| Crystal | Symmetry | Case | Theory | Remark | Result |
|---|---|---|---|---|---|
| gas-phase dissociative ionization e⁻ + C3F8 → i-C3F7 + F⁺ + 2 e⁻ | - | parent molecule: octafluoropropane | r2SCAN-D4//ωB97X-D3(BJ) | - | thermodynamic threshold (T = 0 K) 22.35 eV |
| 4-atom iridium cluster on the (110) surface of tungsten | - | prior to any reaction with the substrate | RPBE | the same calculation in r2SCAN+rVV10 missed its lab check | energy of the heaped or upright form less the flat-lying form 2.81 eV |
| gaseous B(allyl)Cl2⁺ | - | doublet, cation of: (allyl)dichloroborane | ωB97X-D3(BJ) | - | shortest B–C bond length (central atom to ligand) 1.697 angstrom; longest B(center)–C(ligand) distance 3.238 angstrom; distance between the central B atom and a coordinating Cl atom 1.708 angstrom; chlorine–boron–chlorine angle 126 degrees; smallest Cl-B-allyl angle 107 degrees; largest Cl-B-allyl angle 118 degrees |
| diamond cubic Si | Fd-3m, cubic | Pt on a lattice site neighboring H at an interstitial site, charge +1, atom: Si with 1 H at 1.75 Å, 3 Si at 2.32 to 2.37 Å and 1 Pt at 2.42 Å, 1.8 Å from the defect | HSE06 ΔSCF on r2SCAN geometries | such values missed their lab check; one k-point can split like atoms by about 0.3 eV; the frozen core may make Si's shifts 10 to 20% too large | Si 2p BE shift vs. pristine crystal 0.79 eV |
| Mo(C6H6)* → Mo* + C6H6* on Si-terminated MoSi2(112) in its tetragonal structure | - | - | RPBE//rev-vdW-DF2 | only an estimate, as no saddle converged | forward barrier Ea,fwd, referenced to the adsorbed reactant 1.72 eV |
| CH2C(O)O* on Cu(111) | - | - | rev-vdW-DF2 | - | net QTAIM charge on the adsorbate -1.00 e; adsorption-induced work function shift Δφ for a surface area of 0.9 nm² per adsorbate 0.10 eV; largest harmonic frequency of the adsorbed species 3113 cm^-1 |
| gaseous AlMe(OMe)⁻ | - | anion of: methoxo(methyl)aluminium | ωB97M-V//ωB97X-D3(BJ) | - | spin multiplicity of the lowest electronic state 1 |
| reaction Al(CH3CH(CH2)CH3)(acac)* → Al(acac)* + CH3CH(CH2)CH3* on Al-terminated θ-CuAl2(001) | - | acac: acetylacetonate | rev-vdW-DF2 | this method puts whole depositions too far uphill; the surface itself rearranges | energy of reaction with all species adsorbed separately 0.78 eV |
| aqueous cleavage of the Si-O bond of Si(OH)3-OAl(OH)3⁻ (a cluster model of a silicate of Al) by HF | - | explicit solvation by 3 further H2O, 1 mol dm⁻³ etchant, by an associative mechanism | ωB97M-V/C-PCM//B3LYP-D4 | this method missed its lab check; includes the metal's uptake of water; the metal may hold too few waters; forms with a further bridge, which can be much lower, were left out | ΔGPC relative to isolated reactants (T = 25 °C) -3.8 kJ/mol |
| Si-N cleavage reaction in the SiN_x wet etch by aqueous H3PO4 (model cluster Si(NH2)F2-NH2) | - | explicit solvation by 3 further H2O, 1 mol dm⁻³ etchant, by an associative mechanism | PBE0-D3(BJ)/SMD//B3LYP-D4 | this method missed its lab check | Gibbs free energy change from the separated reactants to the fourth intermediate (an adduct) at 25 °C -58.3 kJ/mol; free energy of the fourth transition state (forming the Si–O bond) with respect to the isolated reactants at 25 °C -36.5 kJ/mol; Gibbs free energy of the fifth intermediate (adduct) relative to the separated reactants at 25 °C -78.5 kJ/mol; ΔG(isolated reactants → adduct IM6) at 25 °C -93.0 kJ/mol; ΔG(isolated reactants → TS6) at 25 °C with the Si-N bond breaking in TS6 -35.2 kJ/mol; ΔGPC relative to isolated reactants (T = 25 °C) -103.9 kJ/mol |
| CH3CHCHC(CH3)O adsorbed on Co/Si-terminated CoSi(100) | - | - | r2SCAN+rVV10//rev-vdW-DF2 | the same calculation in rev-vdW-DF2 missed its lab check; the slab's lower magnetic state isn't used | adsorption energy E_ads (negative = bound) -2.44 eV; formation energy relative to CH4(g), H2O(g) and H2(g) 3.64 eV |
| dipolar dissociation (DD) channel e⁻ + CoO(OH)2 → O⁻ + [Co(OH)2]⁺ + e⁻ (gas phase) | - | - | B2GP-PLYP-D3(BJ)//ωB97X-D3(BJ) | not checked against measurements | thermodynamic threshold (T = 0 K) 9.66 eV |
| monoclinic ZrO2(010) between TiN(001) electrodes | - | mean line of the regular N atoms inside the electrode in a stack | PBEsol ΔSCF on r2SCAN geometries | one small model of the interface; the stack has a lower, rebuilt form | N 1s CEBE (zero at EF, scale calibrated to one measured line) 397.26 eV |
| a-GaZnO (Ga:Zn = 2:1) | - | O atom (bonded to 3 Ga; 3.95 Å from the defect) at interstitial H (charge -1; as a hydroxyl; nearest metals Zn at 2.6 Å, Zn at 2.6 Å, Zn at 2.6 Å, Zn at 2.7 Å and Zn at 2.7 Å) | DFT-r2SCAN | such values missed their lab check; a learned potential made the glass; metals trap two of the electrons, and in HSE06 such forms are almost never as stable as charge +1; includes a lasting rearrangement of the glass | electric quadrupole coupling constant C_Q of the O-17 nucleus 4.64 MHz; asymmetry parameter η of the electric field gradient tensor 0.34 |
| a-SiCN:H with 39 at.% H (modeled as Si36N22C28H54) | - | reaction Si-CH3 + H2O → Si-OH + CH4 of one molecule with one Si-CH3 bond, scissile bond of 1.85 Å chosen to give a low-energy product, attacked Si center bearing 2 N and 2 C, departing C bearing 3 H and 1 Si, angled 108°, 110° and 114° from that bond | r2SCAN+rVV10 | the glass is a bond-switching model | calculated E_LUMO − E_HOMO at Γ for the starting cell without the molecule 4.08 eV; calculated zone-centre energy gap of the cell before the neighbouring molecule reacts 4.12 eV; calculated transition-state band gap at Γ 3.98 eV; calculated zone-center band gap of the reacted supercell 4.08 eV |
| theta-Ga2Cu | P4/mmm, tetragonal | - | RPBE | not checked against measurements | specific Sharvin conductance, (001) plane 0.683 ×10¹⁵ S/m²; specific Sharvin conductance, (100) plane 0.780 ×10¹⁵ S/m²; specific Sharvin conductance, (110) plane 0.812 ×10¹⁵ S/m²; specific Sharvin conductance, (101) plane 0.774 ×10¹⁵ S/m²; specific Sharvin conductance, (111) plane 0.816 ×10¹⁵ S/m²; average Sharvin conductance per unit area over all plane orientations 0.777 ×10¹⁵ S/m² |
| isolated Fe⁰–Ta⁰ atom pair | - | lowest electronic state found, relative to the separated-atom limit | scalar-relativistic MP2 | not checked against measurements; lacks spin-orbit coupling, which matters here; far from CCSD(T), as second order isn't enough | interaction energy ΔE_int at 1.2 Å 32.56 eV; interaction energy ΔE_int at 1.3 Å 13.32 eV; interaction energy ΔE_int at 1.4 Å 1.884 eV; interaction energy ΔE_int at 1.5 Å -3.978 eV |
| gaseous BCl2Br | - | name: bromodichloroborane | B2GP-PLYP-D3(BJ)//ωB97X-D3(BJ) | not checked against measurements | adiabatic electron affinity EA_ad 0.60 eV; first VDE of the corresponding monoanion 1.79 eV |
| Si0.5Ge0.5(100)(2×1) surface with one hydrogen atom bonded to each end of every dimer | - | surface Si atom (bonded to Si and 2 Ge, and to Ru of the adsorbate; 0.2 Å above the adsorbate-free surface's top heavy atom) beside reacted (benzene)(1,3-cyclohexadiene)ruthenium (turned into C12H15Ru (with H from the slab, on Si)), surface concentration Γ = 0.82 nm⁻² | HSE06 ΔSCF on r2SCAN+rVV10 geometries | its lab check passed, but had no case like this; one random arrangement of the alloy; other products may be lower | Si 2p3/2 binding energy (referenced to the vacuum level of the adsorbate-free surface, calibrated to one measured line) 104.19 eV; Si 2p3/2 core-level shift with respect to the substrate line 0.19 eV |
| wurtzite GaN | P63mc, hexagonal | Ti at an interstitial site, charge +2, spin 1, about C3v symmetry, nucleus: Ga with 4 N at 1.90 to 2.03 Å and 1 Ti at 2.65 Å, 2.65 Å from the atom with the most spin, mean of 3 alike | PBEsol on HSE06 geometries | the isotropic part lacks core polarization | A_iso(⁶⁹Ga) -10.5 MHz; Ga-69 dipolar hyperfine constant A_dip (A∥ = A_iso + 2A_dip) -1.41 MHz |
| elementary step SiH2Br* → SiH2* + Br* over the silicon-terminated (021) facet of C49-phase TiSi2 (axis convention a < c < b) | - | - | r2SCAN+rVV10//rev-vdW-DF2 | not checked against measurements | energy of reaction with all species adsorbed separately -0.54 eV |
| wurtzite AlN(0001) capacitor with short-circuited Mo(110) electrodes | - | single-domain slab with 10 cation planes, bcc molybdenum strained to fit it, atomically abrupt interfaces | r2SCAN+rVV10 | the same calculation in HSE06 missed its lab check | electron SBH at the interface on the tail side of the polarization vector 2.28 eV; conduction-band offset from the electrode Fermi level (P toward the interface) 2.92 eV; hole barrier height for polarization directed away from the interface 2.67 eV; hole injection barrier at the electrode to which the polarization points 2.02 eV |
| amorphous SiO2 film surface with an areal OH density of 4.1/nm² | - | reaction O-H* + Hf(NMe2)4 → O-Hf(NMe2)3* + HNMe2 (Hf(NMe2)4 = tetrakis(dimethylamido)hafnium) at a full inhibitor layer of 2,2,6,6-tetramethyl-3,5-heptanedione (enol) (bound by Hthd + OH* → C11H19O2* + H2O; 1.4 per nm²), less one molecule per cell,, lateral cell area: 1.45 nm² | rev-vdW-DF2//r2SCAN+rVV10 | not checked against measurements; one patch of a glass that a learned potential made; other bonds change too; the slab has a lower form | reaction energy before product desorption, relative to the separated reactants -3.19 eV; overall reaction energy, separated reactants to separated products -1.45 eV |
| amorphous InGaZnO4 with a low mass density of 5.53 g cm⁻³ | - | Ga atom (bonded to 5 O; 3.78 Å from the defect) at interstitial H (charge -1; as H on metal; nearest metals In at 1.9 Å, In at 2.3 Å, Ga at 3.2 Å, In at 3.2 Å and In at 3.3 Å) | DFT-r2SCAN | such values missed their lab check; a learned potential made the glass; usually not the lowest form at this charge; the sign means little, as η is near 1 | C_Q(⁷¹Ga) 6.4 MHz; asymmetry parameter η of the electric field gradient tensor 0.92 |